DFT results

| Formula | Space group | Functional | Remark | Enthalpy of mixing ΔH$_{mix}$ from the Fm$\bar{3}$m end members Mg$_{2}$Ge and Zn$_{2}$Ge [meV atom⁻¹] |
|---|---|---|---|---|
| Mg$_{7}$ZnGe$_{4}$ | P$\bar{4}$3m, cubic | HSE06 | doubtful: the cell and its end members may not have kept one structure | 5.939 |